Calculated properties

NiAgIn4 (P4/mmm), (101) surface, slab: large; the study of adsorption in HSE06+D4 (starting from r2SCAN's structures); adsorption energy of H by HSE06+D4 -0.231 eV; adsorption energy of CO by HSE06+D4 -1.30 eV; adsorption energy of H less that of CO by HSE06+D4 1.07 eV
Ag2C3Se3 (P-1), (110) surface; the study of adsorption in HSE06+D4 (starting from r2SCAN's structures) (remark: at this coverage); adsorption energy of H by HSE06+D4 -0.153 eV